DFT results

r2SCAN+rVV10 with HSE06 band edges run on Pt(111)/1L MoTe2 junction (remark: this method failed a lab check: a barrier's change between two contacts, against spectra) finished: Ec − EF at the interface = 0.862 eV, EF − Ev at the interface = 0.514 eV
r2SCAN+rVV10 with HSE06 band edges run on Cu(100) (Fm-3m) on a CdSnP2(100) (I-42d) substrate (remark: this method failed a lab check: a barrier's change between two metals on one substrate) finished: Ec − EF at the interface = 0.544 eV, EF − Ev at the interface = 0.655 eV
r2SCAN with HSE06 band edges run on ZrGe2 on CdZnTe2(001) (remark: this method failed a lab check: a barrier's change between two contacts on one III–V crystal; this method failed a lab check: a barrier's change between two nitrides or other such compounds on Si or Ge) finished: Ec − EF at the interface = 0.778 eV, EF − Ev at the interface = 0.699 eV
r2SCAN+rVV10 with HSE06 band edges run on Fm-3m Cu(100) on Fd-3m MgAl2O4(100) (remark: this method failed a lab check: a barrier's change between two metals on one substrate) finished: Ec − EF at the interface = 2.97 eV, EF − Ev at the interface = 4.30 eV
r2SCAN+rVV10 with HSE06 band edges run on NbSe3(001) (P2_1/m) on an Al2TiO5(010) (Cmcm) substrate (remark: this method failed a lab check: a barrier's change between two metals on one substrate) finished: Ec − EF at the interface = 0.466 eV, EF − Ev at the interface = 4.26 eV
r2SCAN+rVV10 with HSE06 band edges run on interface between Cd(0001) and tetragonal zirconia-type ZrO2(001) finished: Ec − EF at the interface = 0.743 eV
r2SCAN with HSE06 band edges run on Al/AlGaSb2(110) metal-semiconductor junction (remark: this method failed a lab check: a barrier's change between two contacts on one III–V crystal; this method failed a lab check: a barrier's change between two nitrides or other such compounds on Si or Ge) finished: Ec − EF at the interface = 0.474 eV, EF − Ev at the interface = 0.374 eV
r2SCAN with hybrid band edges run on a-Tm0.7Ta0.3O1.8/GaN (remark: a learned potential made the glass; this method failed a lab check: barrier for electrons; 4f levels left out) finished: conduction band step from GaN to Tm0.7Ta0.3O1.8 = 1.75 eV
r2SCAN+rVV10 with HSE06 band edges run on ZrTe5(021) (Cmcm) on a SrGa4O7(001) (C2/c) substrate (remark: this method failed a lab check: a barrier's change between two metals on one substrate) finished: Ec − EF at the interface = 0.918 eV, EF − Ev at the interface = 3.46 eV
r2SCAN+rVV10 with HSE06 band edges run on Ni2Si(001) (Pnma) on a MgO(100) (Fm-3m) substrate (remark: this method failed a lab check: a barrier's change between two metals on one substrate) finished: Ec − EF at the interface = 3.33 eV, EF − Ev at the interface = 3.36 eV
r2SCAN with hybrid band edges run on a-Zr0.6Al0.4O1.54N0.17/GaN (remark: a learned potential made the glass; this method failed a lab check: barrier for electrons) finished: conduction band step from GaN to Zr0.6Al0.4O1.54N0.17 = 1.75 eV
r2SCAN+rVV10 with HSE06 band edges run on interface between Sb(0001) and SrO-terminated SrTiO3(001) finished: Ec − EF at the interface = 2.35 eV
r2SCAN with hybrid band edges run on a-Nb2O5/4H-SiC (remark: a learned potential made the glass; this method failed a lab check: barrier for electrons) finished: conduction band step from 4H-SiC to Nb2O5 = -0.182 eV
r2SCAN+rVV10 with HSE06 band edges run on RuB2(100) (Pmmn) on a BN(0001) (P6_3/mmc) substrate (remark: this method failed a lab check: a barrier's change between two metals on one substrate) finished: Ec − EF at the interface = 3.26 eV, EF − Ev at the interface = 2.25 eV
r2SCAN+rVV10 with HSE06 band edges run on YPd3(100) (Pm-3m) on an InSe(0001) (R3m) substrate (remark: this method failed a lab check: a barrier's change between two metals on one substrate) finished: Ec − EF at the interface = 0.495 eV, EF − Ev at the interface = 0.629 eV
r2SCAN+rVV10 with HSE06 band edges run on Zn(10-10)/1L HfS2 junction (remark: this method failed a lab check: a barrier's change between two contacts, against spectra) finished: Ec − EF at the interface = 0.284 eV, EF − Ev at the interface = 1.77 eV
r2SCAN+rVV10 with HSE06 band edges run on Zn(0001) (P6_3/mmc) on a K2Te(111) (Fm-3m) substrate (remark: this method failed a lab check: a barrier's change between two metals on one substrate) finished: Ec − EF at the interface = 1.04 eV, EF − Ev at the interface = 1.74 eV
r2SCAN+rVV10 with HSE06 band edges run on Tc(0001) (P6_3/mmc) on a LiZnP(110) (F-43m) substrate (remark: this method failed a lab check: a barrier's change between two metals on one substrate) finished: Ec − EF at the interface = 0.557 eV, EF − Ev at the interface = 1.29 eV
r2SCAN+rVV10 with HSE06 band edges run on K(100) (Im-3m) on an AlGa3N4(010) (Cm) [wurtzite (11-20)] substrate (remark: this method failed a lab check: a barrier's change between two metals on one substrate) finished: Ec − EF at the interface = 1.03 eV, EF − Ev at the interface = 2.71 eV
r2SCAN+rVV10 with HSE06 band edges run on interface between CuAu(101) and Ta2O5(100) finished: Ec − EF at the interface = 0.610 eV
r2SCAN with HSE06 band edges run on Ag/AlAs(110) metal-semiconductor junction (remark: this method failed a lab check: a barrier's change between two contacts on one III–V crystal; this method failed a lab check: a barrier's change between two nitrides or other such compounds on Si or Ge) finished: Ec − EF at the interface = 0.998 eV, EF − Ev at the interface = 0.994 eV
r2SCAN+rVV10 with HSE06 band edges run on Ag(100) (Fm-3m) on a RbCaF3(100) (Pm-3m) substrate (remark: this method failed a lab check: a barrier's change between two metals on one substrate) finished: Ec − EF at the interface = 3.62 eV, EF − Ev at the interface = 5.10 eV
r2SCAN+rVV10 with HSE06 band edges run on Cu(111) (Fm-3m) on a SrMg2Sb2(10-11) (P-3m1) substrate (remark: this method failed a lab check: a barrier's change between two metals on one substrate) finished: Ec − EF at the interface = 0.440 eV, EF − Ev at the interface = 0.854 eV
r2SCAN+rVV10 with HSE06 band edges run on Al(100)/1L MoSSe (Se side down) junction (remark: this method failed a lab check: a barrier's change between two contacts, against spectra) finished: Ec − EF at the interface = 0.835 eV, EF − Ev at the interface = 1.11 eV